Calculated properties

[HSE06 hybrid DFT] NbCoB2 [Pnma], (010) surface, 4.7 Å film: work function = 4.51 eV
[DFT (PBEsol)] Ru3PtGa4(10-10) surface [R-3m, rhombohedral], 3.7 Å film: work function = 4.61 eV
[HSE06 hybrid DFT] Zr2Ta2MoC5(010) surface [Imm2, orthorhombic], 4.5 Å film: work function = 2.99 eV
[vdW-DF3-opt2] Ta4WC5 [C2/m], (100) surface, 18.0 Å film: work function = 4.59 eV
[DFT (PBEsol)] Zr4CoPt(100) surface [I422, tetragonal], 13.0 Å film: work function = 3.14 eV
[HSE06 hybrid DFT] Y3ScIr4 [P4/mmm], (110) surface, 4.6 Å film (remark: doubtful): work function = 3.52 eV
[r²SCAN+SOC] BaCa2Mg(110) surface [P4/mmm, tetragonal], 8.3 Å film: work function = 2.48 eV
[r2SCAN meta-GGA] Pd4AuSn(100) surface [C2/m, monoclinic], 12.5 Å film: work function = 4.41 eV
[DFT-LDA] MnAu2Ag6(100) surface [C2/m, monoclinic], 11.7 Å film: work function = 4.56 eV
[MS-PBEl] MgAg8In2(001) surface [C2/m, monoclinic], 12.6 Å film: work function = 4.00 eV
[HSE06 hybrid DFT] Y3ScIn4(110) surface [P4/mmm, tetragonal], 12.9 Å film: work function = 3.73 eV
[HISS] La4Zn3Ga(11-20) surface [R-3m, rhombohedral], 13.1 Å film (remark: doubtful: the cell's symmetry or starting geometry may have kept it from a lower structure): work function = 3.13 eV
[HSE06 hybrid DFT] Ti2Ta(10-11) surface [P6/mmm, hexagonal], 9.1 Å film (remark: doubtful: a label or description may not fit the structure that was computed): work function = 4.55 eV
[r²SCAN-L] TaCo4Al5 [P4/mmm], (101) surface, 8.3 Å film: work function = 4.01 eV
[r²SCAN+SOC] SrMg2Rh(001) surface [Cmcm, orthorhombic], 8.0 Å film: work function = 3.47 eV
[DFT-LDA] Zr2MoCu, (110) film, about 7 Å thick, with Ni for the outermost Cu: work function = 3.93 eV